Computed values

Calculations on CuGeHf (I4/mmm) with GGA-PBE (remark: doubtful: it includes the strain energy of another functional's geometry) yield a formation enthalpy of -0.49 eV/atom. With GGA-PBEsol, we obtain for CoNi3Si6Ti2 (Amm2) a formation enthalpy of -0.52 eV/atom. Calculations on NiRu5 (P-3m1) with r²SCAN yield a formation enthalpy of 0.06 eV/atom. With AM05, we obtain for Bi2Pb2Te5 (Cm) (remark: doubtful: it includes the strain energy of another functional's geometry) a formation enthalpy of -0.23 eV/atom. In experiments on Bi2Pb2Te5 (P-3m1), the formation enthalpy is -225 kJ/mol.